Calculated properties

At the r2SCAN+rVV10 level, the reaction Si-H* + MoO2Cl2 → Si-MoO2Cl* + HCl (ligand exchange on a hydrogen-ended surface) on 4H-SiC(0001), with one H on each top Si atom (surface supercell of 0.98 nm²) (remark: on the hexagonally stacked one of this polytype's two terraces; the saddle covers only part of the step) shows a H-Cl distance at the transition state (a bond that the reaction forms) of 2.67 Å, a Mo-Si distance at the transition state (a bond that the reaction forms) of 3.04 Å, a Si-H distance at the transition state (a bond that the reaction breaks) of 1.70 Å, a Mo-Cl distance at the transition state (a bond that the reaction breaks) of 2.29 Å and a lower bound on the transition state's imaginary frequency of 191 cm-1.

At the HSE06-D3(BJ)//r2SCAN+rVV10 with a ωB97M-V cluster correction level, the etch step (*Si)SiCl3 → *SiCl + SiCl2(g) (SiCl2 leaving; once the site has reacted with 2 HCl) on Si(111) whose top-layer Si atoms each carry one H (cell area 1.15 nm²) (remark: r2SCAN+rVV10 missed its lab check on barriers) shows an activation barrier of 1.91 eV, a reverse barrier (from the adsorbed products) of 0.65 eV and an overall barrier (largest rise from any state to a later one, desorption included) of 1.91 eV.

According to scalar-relativistic PBE0, a neutral Cl atom interacting with a neutral Zr atom in vacuum (zero of energy at infinitely separated atoms, lowest electronic state obtained) (remark: not checked against measurements) has an interaction energy (0.25 Å apart) of 7467.6 eV, an interaction energy (0.3 Å apart) of 4892.6 eV, an interaction energy (0.35 Å apart) of 3402.6 eV, an interaction energy (0.4 Å apart) of 2437.7 eV, an interaction energy (0.45 Å apart) of 1735.4 eV and an interaction energy (0.5 Å apart) of 1263.8 eV.

According to binary-encounter-Bethe (BEB) theory on Hartree-Fock orbitals with an ωB97M-V threshold, gaseous SnFBr (name: bromofluorotin) (remark: not checked against measurements) has an electron-impact ionization rate coefficient (Maxwellian electrons, kT = 2 eV) of 2.6e-16 m³/s, an electron-impact ionization rate coefficient (Maxwellian electrons, kT = 3 eV) of 2.1e-15 m³/s, an electron-impact ionization rate coefficient (Maxwellian electrons, kT = 5 eV) of 1.4e-14 m³/s and an electron-impact ionization rate coefficient (Maxwellian electrons, kT = 10 eV) of 6.6e-14 m³/s.

According to PBE0-D3(BJ)//ωB97X-D3(BJ), I atom loss on electron ionization of gaseous PtI4 leaving a rearranged PtI3⁺ cation and 2 free electrons (remark: not checked against measurements; a ground state's spin is unsure) has a thermochemical threshold energy at 0 K of 9.93 eV.

At the r2SCAN+rVV10 level, single Sb atom on freestanding monolayer 1H-MoSe2 with one Mo and three adjacent Se atoms removed from the upper face (remark: this method missed its lab check) shows a binding energy (at its deepest site, against the free atom, positive if bound) of 2.79 eV, an energy relative to the free atom (at the transition state for passing through) of -1.83 eV, an energy relative to bulk Sb (at its deepest site) of 0.00 eV, an energy relative to bulk Sb (at the transition state for passing through) of 0.96 eV, an energy relative to an adatom on the pristine sheet (at its deepest site) of -2.50 eV and an energy relative to an adatom on the pristine sheet (at the transition state for passing through) of -1.54 eV.

According to ωB97X-D3(BJ), gaseous ZrCp(NH2)⁻ (doublet, anion of: amido(cyclopentadienyl)zirconium) (remark: a ground state's spin is unsure) has a shortest Zr-C distance (center to ligand) of 2.475 Å, a longest Zr-C distance (center to ligand) of 2.623 Å, a Zr-N distance of 2.072 Å and a Cp-Zr-N angle of 170 degrees.

At the r2SCAN+rVV10//rev-vdW-DF2 level, the formation of SiI3* and an adsorbed fluorine atom from SiFI3* on silicon-terminated C49-type TiSi2(021) (Miller indices for a < c < b) (remark: not checked against measurements; the surface itself rearranges; an adsorbate has partly split) shows a reaction energy (each species adsorbed separately) of -0.87 eV.

At the scalar-relativistic Hartree-Fock level, a neutral Cl atom interacting with a neutral Ar atom in vacuum (lowest-lying state found, central collision (b = 0), energy in the centre-of-mass frame) (remark: not checked against measurements) shows a distance of closest approach (at 1 eV) of 2.360 Å, a distance of closest approach (at 3 eV) of 2.014 Å, a distance of closest approach (at 10 eV) of 1.632 Å, a distance of closest approach (at 30 eV) of 1.272 Å, a distance of closest approach (at 100 eV) of 0.975 Å and a distance of closest approach (at 300 eV) of 0.704 Å.

At the HSE06 ΔSCF on r2SCAN+rVV10 geometries level, an O atom (in a molecule with no bond to the surface; bonded to C; accepting 2 H bonds from O) of intact adsorbed MeCHO on amorphous SiO2 with 4.1 OH per nm² (coverage 0.69 per nm²) (remark: not checked against measurements; one small patch, and a learned potential made the glass; the surface is metastable, as it has a lower form; at best metastable, as a reacted form is lower; less sure, as electrons probably drifted into a level that the hole pulls down) shows a core-level O 1s binding-energy shift (relative to O bonded to C in gaseous MeCHO) of 0.59 eV.

At the transition-state theory with Eckart tunneling on ωB97M-V//ωB97X-D3(BJ) level, the gas-phase protolysis MoO2Br2 + (CH3)2NNH2 → MoO2(CH3N(CH3)NH)Br + HBr (remark: this method missed its lab check on rates) shows a log10 of the rate constant in cm³ molecule⁻¹ s⁻¹ (100 °C, high-pressure limit) of -17.5, a log10 of the rate constant in cm³ molecule⁻¹ s⁻¹ (200 °C, high-pressure limit) of -17.2, a log10 of the rate constant in cm³ molecule⁻¹ s⁻¹ (300 °C, high-pressure limit) of -16.9 and a log10 of the rate constant in cm³ molecule⁻¹ s⁻¹ (400 °C, high-pressure limit) of -16.8.

At the HSE06 level, shandite-type Rh3Tl2S2 (r2SCAN-relaxed structure) shows a mean Fermi velocity of 4.44 ×10⁵ m/s.

At the r2SCAN ΔSCF on r2SCAN+rVV10 geometries level, an F atom (in F5W; bonded to W; F-W 1.85 Å) of the adsorbed product of the step O-H* + WF6 → O-WF5* + HF on (-111)-oriented monoclinic HfO2 after surface hydroxylation (2.3 × 10¹⁴ terminal and 2.3 × 10¹⁴ bridging OH groups/cm²) (surface coverage 0.76 nm⁻²) (remark: not checked against measurements; the product may have lower forms) shows a core-level F 1s binding-energy shift (relative to F bonded to W in gaseous WF6) of -3.54 eV, an initial-state part of the F 1s shift (relative to F bonded to W in gaseous WF6) of -2.33 eV and a final-state (screening) part of the F 1s shift (relative to F bonded to W in gaseous WF6) of -1.21 eV.

According to ωB97M-V/C-PCM//B3LYP-D4 with no outer waters and a literature proton hydration energy, the acid–base equilibrium [Ru(C4H5O6)(H2O)4]²⁺ ⇌ H⁺ + [Ru(C4H4O6)(H2O)4]⁺ in aqueous medium (ligand, in any protonation state: L-tartrate) (remark: the same calculation in ωB97M-V/SMD missed its lab check) has a pKa at 25 °C of -9.5.

At the optB88-vdW//rev-vdW-DF2 level, the reaction H2O* + O* → 2 OH* on Cu(111) (remark: the same calculation in rev-vdW-DF2 missed its lab check; a lower minimum lies just before the saddle; the top lies below the separated reactants or products) shows an activation barrier from the separately adsorbed reactants of -0.06 eV.

According to r2SCAN, Be migration by the vacancy mechanism in wurtzite AlN (P63mc) (path: the lowest for long-range travel within one plane, on Al's site, paired with a vacancy of Al, charge -4) (remark: the pair may not be bound; not checked against measurements) has a migration barrier of 2.13 eV.

At the ωB97X-D3(BJ) level, gaseous MoCl(PMe3)2⁺ (quintet, cation of: chlorobis(trimethylphosphine)molybdenum) shows a Hirshfeld charge on the Mo atom of 0.41 e, a Hirshfeld charge on the Cl atom of -0.26 e, a least positive Hirshfeld charge on one trimethylphosphine ligand of 0.39 e, a most positive Hirshfeld charge on one trimethylphosphine ligand of 0.46 e, a Hirshfeld spin population on the Mo atom of 3.48 and a Hirshfeld spin population on the Cl atom of 0.16.

According to PBEsol, CdTe (F-43m) (in tension along [100], other stresses relaxed) (remark: past the first instability in r2SCAN) has a true tensile stress (at 32.5% tensile strain) of 11.1 GPa, a true tensile stress (at 35% tensile strain) of 11.7 GPa, a true tensile stress (at 37.5% tensile strain) of 12.0 GPa, a true tensile stress (at 40% tensile strain) of 11.9 GPa and a true tensile stress (at 42.5% tensile strain) of 11.3 GPa.

At the HSE06 level, Ga-substituted wurtzite AlN (66.7% cation-site substitution) (fully relaxed, single Ga32Al16N48 SQS) shows a static permittivity perpendicular to c (at fixed strain) of 8.73 and a static permittivity along c (at fixed strain) of 9.81.

At the r2SCAN level, a Si dangling bond (backed by three C) near the interface of Al2O3 on 4H-SiC(0001) (0.9 Å into the 4H-SiC from interface 1, the Si face, (0001), of 4H-SiC against Al2O3, total charge +1, reaction: among the atoms of Si-H + H in a bond of the channel, a step that breaks C-H, Si-H and Al-O and forms O-H) (remark: one path at one site in one model; a more direct path may be much lower; not checked against measurements) shows an energy of the transition state relative to the neutral dangling bond alone, H2 in the gas and a hole at the valence edge of 4H-SiC of -0.03 eV.

At the r2SCAN level, an O atom (bonded to 1 In and 2 Ga; 3.50 Å from the defect) at interstitial H (charge +1; as a hydroxyl; nearest metals Ga at 2.4 Å, Zn at 2.6 Å, Ga at 2.6 Å, Ga at 3.1 Å and Zn at 3.1 Å) in amorphous-phase InGaZnO4 (remark: such values missed their lab check; a learned potential made the glass) shows a quadrupole coupling C_Q of ¹⁷O of 5.27 MHz and a field-gradient asymmetry η of 0.80.

According to LC-ωPBE-D3(BJ)/SMD//B3LYP-D4, the formation of SiF3(OP(O)(OH)2) and H2O from H3PO4 and SiF3(OH) in water (1 mol dm⁻³ in pure water, undissociated forms, no explicit solvent) (remark: checked against only a few measurements) has a Gibbs energy of reaction at 25 °C of 23.0 kJ/mol.

At the HSE06-D3(BJ)//r2SCAN+rVV10 level, the etch step ClF3(g) → ClF2 (near the surface, with no covalent bond to it) + F (on 1 S), where the ClF2 is held as an anion (ClF3 breaking its Cl-F bond) on monolayer MoS2 (cell area 1.40 nm²) (remark: not checked against measurements) shows an activation barrier (from the adsorbed state) of 0.74 eV, a transition-state energy (relative to the separated reactants) of 0.43 eV, a reverse barrier of 0.79 eV and an overall barrier (largest rise from any state to a later one) of 0.74 eV.

According to r2SCAN on r2SCAN+rVV10 geometries, a C atom (in C4H10NSi; bonded to 3 H and C) of reacted SiH3(NEt2) (split into C4H10NSi (on Ru) and 3 × H (on Ru)) on pristine Ru(0001) (surface coverage 0.99 nm⁻²) (remark: other products may be lower) has a Bader charge of C (ground state) of 0.06 e.

According to DD-RSH-CAM, Ni on W's site in 2H-WSe2 (P63/mmc) has a distance from the Ni atom to its nearest neighbour, Se (charge -2) of 2.43 Å and a displacement of the Ni atom from the lattice site (charge -2) of 0.40 Å.

According to LAK with a full core hole on r2SCAN geometries, an O atom (neighbours Zn at 1.92 Å (which has 4 O), Zn at 1.95 Å (4 O), In at 2.15 Å (6 O); 2.3 Å from the defect) at an O vacancy (charge +2; the missing O was bonded to 2 In, 1 Ga and 1 Zn; nearest metals In at 1.9 Å, Zn at 2.0 Å, Ga at 2.4 Å, In at 2.6 Å and Zn at 3.2 Å) in non-crystalline In–Ga–Zn oxide with [In]:[Ga]:[Zn] = 1:1:4 (remark: such values missed their lab check; a learned potential made the glass) has a shift of the onset of the O K-edge absorption (relative to the same atom without the defect) of 0.10 eV and a shift of the centroid of the O K-edge absorption (relative to the same atom without the defect) of -0.28 eV.

According to scalar-relativistic LDA, an isolated pair of neutral Cr and Sb atoms (lowest electronic state found, head-on collision, by centre-of-mass energy) (remark: not checked against measurements) has a distance of closest approach (at 1000 eV) of 0.611 Å and a distance of closest approach (at 3000 eV) of 0.4322 Å.

According to ωB97M-V//ωB97X-D3(BJ), the gas-phase dissociation Si(nPr)⁻ → Si⁻ + nPr (remark: not checked against measurements) has a dissociation energy at 0 K of 2.34 eV.

According to HSE06 + transition-state theory with a kT/h prefactor, V_O near the interfaces of SiO2 on the two polar faces of 4H-SiC (0.4 Å into the amorphous SiO2 from interface 2, the C face, (000-1), of 4H-SiC against SiO2, total charge 0, reaction: Si-C + H2 → Si-H + H-C) (remark: one path at one site in one model; not checked against measurements) has a log10 of the zero-point-corrected forward rate per second (at 125 °C) of 2.3, a log10 of the zero-point-corrected forward rate per second (at 400 °C) of 6.9, a log10 of the zero-point-corrected reverse rate per second (at 125 °C) of -20.4 and a log10 of the zero-point-corrected reverse rate per second (at 400 °C) of -6.6.

At the PBE0-D3(BJ) level, the gas-phase reaction ZnCl(OEt) → ZnCl(OH) + C2H4 (remark: not checked against measurements) shows an activation enthalpy at 298 K (one step) of 243.2 kJ/mol and an activation entropy at 298 K and 1 bar (one step) of -3 J/(mol K).

At the ωB97M-V//ωB97X-D3(BJ) level, gaseous RhI3 (name: rhodium triiodide) (remark: a ground state's spin is unsure) shows a change in the cation's energy on relaxing from the neutral's geometry (the cation is rearranged) of -0.23 eV and a change in the anion's energy on relaxing from the neutral's geometry of -0.99 eV.

At the PBEsol (partly with r2SCAN force constants) + T-matrix and Boltzmann transport level, the point defect Be_Zn in wurtzite zinc oxide (neutral defects, 1 × 10²⁰ cm⁻³, directionally averaged) (remark: the same calculation in r2SCAN missed its lab check) shows a lattice thermal conductivity at 300 K (free paths limited by boundaries to 20 nm) of 9.05 W/(m K), a lattice thermal conductivity at 300 K (free paths limited by boundaries to 100 nm) of 17.0 W/(m K) and a lattice thermal conductivity at 300 K (free paths limited by boundaries to 1000 nm) of 27.8 W/(m K).